Q: What does transition-state theory on rev-vdW-DF2//r²SCAN+rVV10 give for the reaction MoCl5 → MoCl4* + Cl* at a full inhibitor layer of 1-hexyne (bound by BuCCH → C6H9* + ½ H2; 5.4 per nm²) on clean (110) surface of tungsten (surface cell area 1.48 nm², p = 10 Pa) (remark: not checked against measurements; an unconfirmed saddle; the top may be a constrained point on the way into the layer; with estimated vibrations)?
A: The log10(k_rev/s⁻¹) at 400 °C is 7.7.

Task: estimate the transition-state theory on ωB97M-V//r²SCAN+rVV10 result for the reaction [C2H5S]* + Hf(NMe2)4 → NMe2* + [C2H5S]Hf(NMe2)3 (Hf(NMe2)4 = tetrakis(dimethylamido)hafnium) at a full inhibitor layer of ethanethiol (bound by EtSH + OH* → C2H5S* + H2O; 3.3 per nm²) on non-crystalline HfO2 with 6.7 surface OH groups per square nanometer (surface cell area 1.19 nm², p = 10 Pa) (remark: not checked against measurements; from a constrained structure, not a true saddle; in the adsorbed product the ligand only bridges to the surface; one patch of a glass that a learned potential made; the products lie above the transition state; with estimated vibrations).
Answer: log10(k_rev/s⁻¹) at 250 °C 7.7

Task: estimate the transition-state theory on r²SCAN+rVV10 result for the reaction AcOH → OAc* + H* (by O-H scission, with the H going to the surface's N; AcOH = acetic acid) on clean TiN(100) (surface cell area 1.16 nm², p = 10 Pa) (remark: this method missed its lab check on sticking probabilities; its electronic state is in doubt; the saddle may be that of another motion).
Answer: log10(k_rev/s⁻¹) at 250 °C 7.8 and log10 of the site-normalised forward rate (s⁻¹) at 250 °C, reverse step neglected 4.5

Task: estimate the transition-state theory on r²SCAN+rVV10 result for the reaction [C4H10O3P]* + MoCl5 → Cl* + [C4H10O3P]MoCl4* at a full inhibitor layer of butylphosphonic acid (bound by BuPO3H2 → PC4H10O3* + ½ H2; 5.7 per nm²), less one molecule per cell, on clean (0001) surface of ruthenium (surface cell area 1.57 nm², p = 10 Pa) (remark: not checked against measurements; each molecule is taken to wait as the bound ion; from a constrained structure, not a true saddle; includes a rearrangement of the surface; other bonds change too; the reference layer relaxed to a lower form; the top may be a constrained point on the way into the layer; with estimated vibrations).
Answer: log10(k_rev/s⁻¹) at 400 °C -5.3